Within RPBE, V(Ni)–Mo(Ni) in fcc nickel (at the global minimum of its migration energy profile) is found to have a local magnetic moment on the solute atom of -0.2 Bohr magnetons and a ΔM_tot (defective minus pristine cell) of -4.3 Bohr magnetons.